First-principles data

monoclinic ZrO2 (P21/c), Ga on Zr's site, charge +2, spin 3/2, about C1 symmetry, nucleus: Zr with 7 O at 2.02 to 2.29 Å, 2.29 Å from the atom with the most spin by HSE (remark: a lower, rearranged state exists; the isotropic part lacks core polarization) -> b(⁹¹Zr) (axial hf coupling, A∥ = a + 2b) -0.30 MHz